Computed values

When Ho2Ni2Bi (Cmmm) is calculated with r2SCAN meta-GGA (remark: 4f moments left out), the net magnetic moment μ is 0.00 Bohr magnetons per atom.
We ran harmonic phonons (r2SCAN+U, with PBEsol+U's Born charges) on triclinic Y7Mn8SbTe8O48 (No. 2) (element: Sb) and found that its r2SCAN+U frequency of the lowest zone-center optical mode (imaginary reported as negative) is 37 1/cm, its highest Γ-point phonon frequency without LO-TO splitting (r2SCAN+U) is 760 1/cm, its minimum phonon frequency over cell-doubling q-points calculated with r2SCAN+U (negative values indicate imaginary modes) is 56 1/cm, its frequency of the most unstable phonon mode from r²SCAN+U (negative, or 0 if all modes are stable) is 0 1/cm, its phonon ω_max (r2SCAN+U) is 763 1/cm and its r²SCAN+U mean phonon frequency ⟨ω⟩ is 376 1/cm.